InAlSb2 (space group R3m) by r2SCAN+rVV10 → ΔE(VB1–VB2) 0.00 eV
Ca(OH)F (space group No. 31) by r²SCAN → ΔE(VB1–VB2) 0.06 eV
Na2MgBr4 (space group No. 65) by r2SCAN+rVV10 → ΔE(VB1–VB2) 0.00 eV
Rb5NdO4 (space group Pmmn) by r2SCAN+rVV10 → ΔE(VB1–VB2) 0.03 eV
BaSrCaSeO6 (space group No. 216) by r²SCAN → ΔE(VB1–VB2) 0.00 eV
Er3CuSnS7 (space group P63) by r²SCAN → ΔE(VB1–VB2) 0.00 eV
Cs5CuO2Se (space group No. 123) by r2SCAN+rVV10 → ΔE(VB1–VB2) 0.00 eV
MgHgO2 (space group No. 166) by r²SCAN → ΔE(VB1–VB2) 0.00 eV
NH4LuP2O7 (space group No. 14) by r²SCAN → ΔE(VB1–VB2) 0.00 eV
YBi3O4Cl4 (space group Pmm2) by r2SCAN+rVV10 → ΔE(VB1–VB2) 0.18 eV
LaCuMgTe3 (space group P21/m) by r2SCAN+rVV10 → ΔE(VB1–VB2) 0.20 eV
CsKB8O12F2 (space group No. 150) by r²SCAN → ΔE(VB1–VB2) 0.00 eV
Li2GeMoN4 (space group No. 82) by r²SCAN → ΔE(VB1–VB2) 0.04 eV
InNb2F11 (space group No. 72) by r²SCAN → ΔE(VB1–VB2) 0.01 eV
CaBi4Si3O13 (space group No. 173) by r²SCAN → ΔE(VB1–VB2) 0.00 eV
C15H12AgF3N4O3S (space group No. 2) by r2SCAN+rVV10 → ΔE(VB1–VB2) 0.00 eV